Simulation summary

[HSE06] monoclinic In2GaP2Sb (space group Cm, no. 8), (010) face, film 4.2 angstroms in thickness: theoretical band gap E_g = 2.22 eV
[PBEsol] rhombohedral BaIrGa2 (space group R-3m, no. 166): theoretical band gap E_g = 0.00 eV